{"compound": "amorphous InGaZnO4 with a low mass density of 4.75 g cm⁻³", "system": "O atom (bonded to 3 In and 1 Zn; 3.85 Å from the defect) at an O vacancy holding two H (charge 0; as two H on metals; the missing O was bonded to 2 In and 1 Ga; nearest metals Ga at 1.7 Å, In at 2.0 Å, In at 2.4 Å, Ga at 3.3 Å and Zn at 3.8 Å)", "method": "HSE06 on r²SCAN geometries", "remark": "such values missed their lab check; a learned potential made the glass", "nuclear quadrupole coupling constant C_Q of ¹⁷O [MHz]": 1.52}
{"compound": "an isolated pair of neutral Ru and Lu atoms", "system": "lowest electronic state found, the interaction energy over the bare nuclei's repulsion", "method": "scalar-relativistic r²SCAN", "remark": "not checked against measurements", "ratio of the interatomic potential to the unscreened nuclear Coulomb repulsion at 0.8 Å": 0.0106, "ratio of the interatomic potential to the unscreened nuclear Coulomb repulsion at 0.9 Å": 0.00695, "ratio of the interatomic potential to the unscreened nuclear Coulomb repulsion at 1 Å": 0.00454, "ratio of the interatomic potential to the unscreened nuclear Coulomb repulsion at 1.1 Å": 0.00295, "ratio of the interatomic potential to the unscreened nuclear Coulomb repulsion at 1.2 Å": 0.00190, "ratio of the interatomic potential to the unscreened nuclear Coulomb repulsion at 1.3 Å": 0.00119}
{"compound": "reaction Ni(CH2CHCH2)(Cp)* → Ni(CH2CHCH2)* + (Cp)* on Si-terminated NiSi2(111)", "method": "rev-vdW-DF2", "remark": "this method puts whole depositions too far uphill", "surface reaction energy ΔE, each adsorbate in its own cell [eV]": -1.26}
{"compound": "CHCHCCHCH* → CHCHC* + C2H2* on Mo(110)", "method": "harmonic transition-state theory on r²SCAN+rVV10//rev-vdW-DF2", "remark": "the same calculation in rev-vdW-DF2 missed its lab check on barriers", "base-10 logarithm of the forward reaction rate constant in s⁻¹ at 200 °C": 6.8, "base-10 logarithm of the forward reaction rate constant in s⁻¹ at 300 °C": 7.9, "base-10 logarithm of the forward reaction rate constant in s⁻¹ at 400 °C": 8.7, "lg(k_rev/s⁻¹) at 300 °C, site-normalised, unit coverages": -0.5}
{"compound": "Zr(NMe2)4 adsorbed on α-cristobalite SiO2(101) with 4.9 Si-CH3 per nm²", "system": "coverage 0.61 per nm², intact", "method": "RPBE-D3//r²SCAN+rVV10", "remark": "not checked against measurements", "binding energy to the surface (negative if bound) [eV]": -0.64}
{"compound": "cyclo-CH2CH2CH2CH2CHCH adsorption structure on Ru(10-15)", "method": "rev-vdW-DF2", "remark": "this method missed its lab check", "ΔE_ads (negative for stable adsorption) [eV]": -1.90, "formation energy with CH4(g) and H2(g) as reference states [eV]": 3.33}
{"compound": "PdIn", "space_group": "Pm-3m, No. 221", "method": "RPBE + Boltzmann transport with electron-phonon scattering", "remark": "the same calculation in r2SCAN missed its lab check", "ρ_ph(295 K) [μΩ cm]": 18.9, "phonon-limited electron mean free path at 295 K, calculated as ρλ divided by the phonon-limited resistivity [nm]": 4.82}
{"compound": "Sn(NMe2)4 adsorbed on bare anatase TiO2(101)", "system": "coverage 0.52 per nm², intact", "method": "r²SCAN+rVV10", "net QTAIM charge of the adsorbate [e]": 0.27, "adsorption-induced change in vacuum level, ΔE_vac [eV]": -0.92}
{"compound": "gaseous TeCl3", "system": "name: tellurium trichloride", "method": "ωB97M-V//ωB97X-D3(BJ)", "cation relaxation energy (E_relaxed − E_neutral geometry) [eV]": -1.62, "negative-ion energy change on relaxing from the neutral's geometry [eV]": -0.74}
{"compound": "TaN(100) (cubic, clean, distorted)", "system": "surface Ta atom (bonded to 5 N, and to N of the adsorbate; 0.6 Å below the adsorbate-free surface's top heavy atom) beside intact adsorbed SiMe3(NHSiMe3), surface coverage 0.65 nm⁻²", "method": "RPBE ΔSCF on r²SCAN+rVV10 geometries", "remark": "its lab check passed, but had no case like this; the thin slab distorts; the surface is metastable, as it has a lower form; the slab is probably too thin, so it may be 0.4 eV off; its calibration, in a metal, may not carry over; at best metastable, as a reacted form is lower", "Ta 4f7/2 binding energy (referenced to the Fermi level, calibrated to one measured line) [eV]": 23.90}
{"compound": "orthorhombic Sb2Se3", "system": "substitutional P impurity at the Sb site (PSb), 4c site, 6-fold coordinated by selenium, average site–Se distance 2.95 Å", "method": "r²SCAN+rVV10", "Q_Bader(P), q = +2 [e]": 0.42, "Q_Bader(P), q = 0 [e]": 0.43, "Q_Bader(P), q = -2 [e]": 0.10}
{"compound": "ZrSi2", "space_group": "Cmcm, No. 63", "system": "substitutional W impurity at the Si site (WSi), Si site, Wyckoff 4c, nearest neighbor Si, d_NN = 2.60 Å", "method": "r²SCAN", "defect relaxation volume (216-site supercell) [Å^3]": 5.8, "separation between the defect atom and its nearest Si neighbour [Å]": 2.59, "W defect-atom offset from the site center, Δr [Å]": 0.29, "Bader charge of the W defect atom [e]": -0.13}
{"compound": "Ag", "space_group": "Fm-3m", "system": "Te on Ag's site at the intrinsic stacking fault on (111), relative to its site in the bulk", "method": "PBEsol on rescaled r²SCAN geometries (VASP)", "remark": "not checked against measurements", "site energy ΔE in a hexagonal (ABA) stacking environment, 1.2 Å from the central plane of the planar defect [eV]": -0.096, "segregation energy in a cubic-stacked layer 3.6 Å from the fault centre [eV]": -0.050}
{"compound": "aqueous-phase H2O2 oxidation of the Si(SiH3)(OH)2-SiH3 cluster model of Si at its Si-Si bond", "system": "stepwise oxidation mechanism, 3 additional explicit waters, etchant concentration 1 mol/L", "method": "DLPNO-CCSD(T)/CBS//B3LYP-D4 plus ωB97M-V/SMD solvation", "remark": "this method missed its lab check; the change with temperature is unreliable", "log10 of the per-bond transition state theory rate in s⁻¹ at 80 °C in 1 M etchant": -2.7}
{"compound": "C15 ZrMo2", "method": "RPBE", "remark": "not checked against measurements", "spin-summed Fermi surface area [Å⁻²]": 25.3, "average Fermi velocity [×10⁵ m/s]": 5.89, "g(E_F), electronic density of states per atom at the Fermi level [states/(eV atom)]": 0.548}
{"compound": "TaAs", "space_group": "I4_1md, No. 109", "system": "freestanding 1.72-nm-thick (100)-oriented thin film, thickness 10 ML, temperature 300 K, current direction [001]", "method": "PBEsol + non-self-consistent spin-orbit coupling on rescaled r²SCAN geometries", "remark": "not checked against measurements", "ballistic conductance per width G/W at -0.2 eV relative to the Fermi level [G₀/nm]": 1.77, "ballistic conductance per width G/W at -0.1 eV relative to the Fermi level [G₀/nm]": 1.75, "ballistic conductance per width G/W at +0.1 eV relative to the Fermi level [G₀/nm]": 2.27, "ballistic conductance per width G/W at +0.2 eV relative to the Fermi level [G₀/nm]": 3.05}
{"compound": "gas-phase dissociation iPr-fmd⁻ → (CH3)2CHNCHN⁻ + iPr", "system": "parent molecule: the neutral radical of the N,N'-diisopropylformamidinato ligand", "method": "ωB97M-V//ωB97X-D3(BJ)", "remark": "not checked against measurements", "dissociation energy D_0 [eV]": 3.30}
{"compound": "hydrogenated amorphous silicon nitride (a-SiN:H, 20 at.% H, Si44N62H26 supercell)", "system": "reaction Si-N + H2O → Si-OH + H-N of one molecule with one Si-N bond, one representative bond, d(Si–N) = 1.8 Å, forming ∠Si–N–Si = 113° and 140°, attacked Si bound to 4 N, leaving N to 3 Si", "method": "r²SCAN+rVV10", "remark": "barely checked against measurements; the glass is a bond-switching model; probably about 0.2 eV too low, to judge by coupled cluster on molecules; the attacked bond doesn't fully break; includes a lasting rearrangement of the glass", "transition-state energy relative to the gas-phase molecule and pristine glass [eV]": 1.90}
{"compound": "ScF3", "space_group": "R-3c, No. 167", "method": "r²SCAN+rVV10//rev-vdW-DF2", "remark": "not checked against measurements; has imaginary modes; counts from a magnetic state of an element, which rev-vdW-DF2 finds nonmagnetic", "harmonic formation free energy at 200 °C relative to solid Sc and gaseous F2 at 1 bar [eV/atom]": -3.986, "harmonic formation free energy at 300 °C relative to solid Sc and gaseous F2 at 1 bar [eV/atom]": -3.928, "harmonic formation free energy at 400 °C relative to solid Sc and gaseous F2 at 1 bar [eV/atom]": -3.870}
{"compound": "gas-phase dissociative ionization e⁻ + Ni(C2Me2)(CO)3 → Ni(C2Me2)(CO)2 + CO⁺ + 2 e⁻", "system": "C2Me2: 2-butyne", "method": "ωB97M-V//ωB97X-D3(BJ)", "remark": "not checked against measurements", "thermochemical onset at 0 K [eV]": 14.54}
{"compound": "zircon-type ZrSiO4", "system": "vacancy–H defect pair (V_O–H_i), most stable configuration of each charge state", "method": "DD-r²SCAN", "remark": "not checked against measurements", "lowest of the three principal elastic dipole components, charge -1, Fermi level pinned to the VBM (positive = lattice dilation) [eV]": -8.5, "intermediate principal component of the defect elastic dipole in charge state -1, Fermi energy at the valence-band maximum, positive for a defect that expands the host [eV]": -0.5, "most positive principal value of the elastic dipole tensor for charge state -1, Fermi level pinned at the VBM (positive for an expansive defect) [eV]": 6.0}
{"compound": "gas-phase reaction IrCp(CO)2 → IrCp(CO) + CO", "method": "CCSD(T)//PBE0-D3(BJ)", "remark": "not checked against measurements; a ground state's spin is unsure", "heat of reaction, ΔH, at 298 K [kJ mol⁻¹]": 283.9}
{"compound": "amorphous gallium-zinc oxide (5:1 Ga:Zn)", "system": "Ga atom (neighbours O at 1.77, 1.89 and 1.90 Å; nearest metal Ga at 2.51 Å; 2.41 Å from the defect) at an O vacancy holding one H (charge 0; as H on metal; the missing O was bonded to 3 Ga; nearest metals Ga at 1.7 Å, Ga at 1.8 Å, Ga at 2.4 Å, Ga at 3.4 Å and Ga at 3.7 Å)", "method": "LAK on r²SCAN geometries", "remark": "a learned potential made the glass; this form is never the stable one in HSE06", "s-orbital spin population in the atom's PAW sphere [electrons]": 0.032, "p component of the local spin magnetization in the PAW sphere [electrons]": 0.080, "atomic d spin population ρ_d within the PAW radius [electrons]": 0.026}
{"compound": "clean (110) surface of tungsten", "system": "Br atom (bonded to 3 W of the surface) of reacted HBr (split into Br (on W) and H (on W)), surface coverage 0.88 nm⁻²", "method": "PBEsol ΔSCF on r²SCAN+rVV10 geometries", "remark": "its lab check passed, but had no case like this; other products may be lower", "Br 3d5/2 binding energy (referenced to the Fermi level, calibrated to one measured line) [eV]": 69.92}
{"compound": "amorphous HfO2 on amorphous SiO2", "system": "Si atom (bonded to 1 H at 1.59 Å and 4 O at 1.64 to 1.81 Å; bonded to the added H; 2.4 Å into the amorphous SiO2 from the interface) at interstitial H (charge -1; 0.9 Å into the amorphous SiO2 from the interface) in a stack", "method": "PBEsol ΔSCF on HSE06 geometries", "remark": "atoms' shifts narrowly missed their lab check; one small model of the interface; the frozen core made Si's shifts 12% too large in test molecules; not converged with the cell's size", "Si 2p BE shift vs. the same atom without the defect [eV]": -0.32, "Si 2p ΔBE, initial-state part (with defect minus without, same atom) [eV]": -0.11}
{"compound": "α-Ga2O3", "space_group": "R-3c", "system": "Ti on Ga's site, charge +1, no free-carrier scattering, 1e20 defects/cm³", "method": "PBEsol (partly with r²SCAN force constants) + T-matrix and Boltzmann transport", "remark": "the same calculation in r2SCAN missed its lab check on dopants that give free carriers; the defect's scattering is probably a little low", "mean phonon-defect scattering rate at 1.5 THz (force-constant perturbation only) [ns⁻¹]": 0.27, "mean phonon-defect scattering rate at 2 THz (force-constant perturbation only) [ns⁻¹]": 1.2, "mean phonon-defect scattering rate at 3 THz (force-constant perturbation only) [ns⁻¹]": 16, "mean phonon-defect scattering rate at 4 THz (force-constant perturbation only) [ns⁻¹]": 39, "mean phonon-defect scattering rate at 6 THz (force-constant perturbation only) [ns⁻¹]": 31, "mean phonon-defect scattering rate at 8 THz (force-constant perturbation only) [ns⁻¹]": 81}
{"compound": "Ta(NtBu)(NEt2)3 adsorbed on bare Si(100), with buckled dimers (p(2×2))", "system": "coverage 0.42 per nm², intact", "method": "r²SCAN+rVV10", "remark": "at best metastable, as a reacted form is lower in r2SCAN+rVV10", "shortest bond length between an Ta atom of the adsorbate and an Si atom of the surface [Å]": 2.92, "shortest bond length between an N atom of the adsorbate and an Si atom of the surface [Å]": 1.88, "largest Δd(Ta-N) on adsorption [Å]": 0.351, "largest Δd(C-N) on adsorption [Å]": 0.052, "largest change in carbon-carbon bond length on adsorption [Å]": -0.010}
{"compound": "amorphous In-Ga-Zn oxide (In:Ga:Zn = 3:2:1)", "system": "O atom (neighbours Ga at 1.86 Å (which has 3 O), Ga at 2.08 Å (6 O), In at 2.16 Å (4 O), In at 2.32 Å (6 O); 3.22 Å from the defect) at an O vacancy holding one H (charge 0; as H on metal; the missing O was bonded to 1 In, 2 Ga and 1 Zn; nearest metals In at 1.8 Å, Ga at 2.0 Å, Zn at 2.2 Å, Ga at 2.5 Å and Ga at 3.5 Å)", "method": "r²SCAN", "remark": "a learned potential made the glass; it may ionize in a larger cell; this form is never the stable one in HSE06", "s-orbital spin population in the atom's PAW sphere [electrons]": 0.005, "p component of the local spin magnetization in the PAW sphere [electrons]": 0.051}
{"compound": "amorphous indium-zinc oxide (1:1 In:Zn)", "system": "O atom (bonded to 3 In and 1 Zn; 3.12 Å from the defect) at an O vacancy (charge 0; the missing O was bonded to 2 In and 1 Zn; nearest metals In at 1.7 Å, Zn at 1.7 Å, In at 1.8 Å, Zn at 3.4 Å and Zn at 3.5 Å)", "method": "HSE06 on r²SCAN geometries", "remark": "such values missed their lab check; a learned potential made the glass; the sign means little, as η is near 1", "nuclear quadrupole coupling constant C_Q of ¹⁷O [MHz]": -2.19}
{"compound": "O-vacancy defect near the interface of an amorphous SiO2 film on amorphous InGaZnO4 (model #2)", "system": "5.4 Å into the amorphous SiO2 from interface 1, total charge 0, reaction: Si-Si + H2O → Si-OH + H-Si", "method": "HISS", "remark": "one path at one site in one model; may include a change elsewhere in the stack; not checked against measurements", "E_IS − E(site⁰) − E(H2O, gas) [eV]": -0.38, "apparent activation energy relative to the separated neutral site and gas-phase H2O [eV]": 2.33, "E_FS relative to neutral site + H2O(g) [eV]": -0.46}
{"compound": "Pt", "space_group": "Fm-3m", "system": "Cu on Pt's site next to a vacancy of Pt, in the lowest form on its migration path", "method": "RPBE", "remark": "a rival form or path lies close; the same calculation in PBEsol missed its lab check", "lowest eigenvalue of the elastic dipole tensor (positive for lattice expansion) [eV]": -14.6, "middle principal value of the elastic dipole tensor P_ij (positive = expands the crystal) [eV]": -14.3, "largest eigenvalue of the defect force-dipole tensor (positive when the defect expands the lattice) [eV]": -14.3}
{"compound": "clean Cu(111) vs. SiOCH modelled as methylated a-SiO2 with 2.8 Si-CH3/nm² and 1.4 OH/nm²", "system": "initial uptake of tricarbonyl(2,3-dimethylbutadiene)ruthenium after the inhibitor butanethiol (100 Pa; a layer with a one-molecule gap in each cell wherever it stays), precursor pressure at the surface 10 Pa", "method": "transition-state theory on optB88-vdW//r²SCAN+rVV10 (no better than guessing on published processes)", "remark": "r2SCAN+rVV10 missed its lab check on sticking probabilities; first steps on ideal surfaces, not a film's selectivity; one patch of a glass that a learned potential made; the limits are for a further step that takes 1 s or no time; the slab may have a lower form; this approach missed its lab check on selectivity; uptake on Cu(111) is rough; uptake on SiOCH may be too low", "lower bound on log10(r_uptake on Cu(111) / r_uptake on SiOCH) at 250 °C": -19.7, "upper limit of log10(R_Cu(111)/R_SiOCH) for uptake at 250 °C": -16.3}